Calculated properties

interface of Al0.5In0.5As with Al0.0625In0.9375P, pseudomorphic on InP(001); HSE06 with spin–orbit coupling; conduction band discontinuity ΔEc (positive if higher in Al0.0625In0.9375P) -0.140 eV; valence band discontinuity ΔEv (positive if higher in Al0.5In0.5As) 0.194 eV; calculated Eg(In0.5Al0.5As) 1.43 eV; calculated Eg(In0.9375Al0.0625P) 1.48 eV
interface of In0.4375Al0.375Ga0.1875As with InP, pseudomorphic on InP(001); HSE06 with spin–orbit coupling; conduction band discontinuity ΔEc (positive if higher in InP) -0.0859 eV; valence band discontinuity ΔEv (positive if higher in In0.4375Al0.375Ga0.1875As) 0.271 eV; calculated Eg(In0.4375Al0.375Ga0.1875As) 1.20 eV; calculated Eg(InP) 1.38 eV